Calculated properties

Task: estimate the MACE-MPA-0 (machine-learned potential) result for trigonal LaYSc2O6 (P-3m1, No. 164) ((0001) biaxial strain, ε∥ = -1.5%, ε⊥ = 0).
Answer: ΔE vs. the undeformed cell 6.856 meV atom⁻¹ and half-trace of the in-plane stress tensor (compression negative) -5.163 GPa

Q: What does MEAM (force field) give for orthorhombic Co3Pd (Imm2, No. 44) (biaxially strained by -2.4% in the (010) plane)?
A: The ΔE vs. the undeformed cell is 23.01 meV atom⁻¹ and the half-trace of the in-plane stress tensor (compression negative) is -13.29 GPa.

Q: What does BLYP give for NiAs-type chromium monotelluride ((0001) biaxial strain, ε∥ = -3%, ε⊥ = 0) (remark: doubtful)?
A: The ΔE vs. the undeformed cell is 17.37 meV atom⁻¹ and the half-trace of the in-plane stress tensor (compression negative) is -3.787 GPa.

Task: estimate the SevenNet-0 (machine-learned potential) result for hexagonal Ta3V7Ge6 (P-62m, No. 189) (biaxially strained by +3% in the (10-10) plane).
Answer: ΔE vs. the undeformed cell 18.11 meV atom⁻¹ and half-trace of the in-plane stress tensor (compression negative) 6.236 GPa

Task: estimate the PBE0 result for rhombohedral YLuO3 (R3c, No. 161) (ε_[11-20] = +0.75%, uniaxial) (remark: doubtful: it includes the strain energy of another functional's geometry).
Answer: ΔE vs. the undeformed cell -0.094 meV atom⁻¹

Q: What does PET-OMat-S (machine-learned potential) give for Co3Ir2Si10 (R-3m) (-2.4% biaxial strain in the (010) plane)?
A: The ΔE vs. the undeformed cell is 12.00 meV atom⁻¹ and the half-trace of the in-plane stress tensor (compression negative) is -5.903 GPa.

Q: What does DFT-PBEsol give for Cd2ZnSeTe2 (Imm2) (+3% biaxial strain in the (100) plane)?
A: The ΔE vs. the undeformed cell is 12.76 meV atom⁻¹ and the half-trace of the in-plane stress tensor (compression negative) is 2.329 GPa.

Task: estimate the DFT-PBE result for tetragonal Pb5STe4 (I4/mmm, No. 139) (uniaxial [100] strain of +3%, laterally clamped).
Answer: ΔE vs. the undeformed cell 6.257 meV atom⁻¹ and uniaxial tensile stress (negative in compression) 1.936 GPa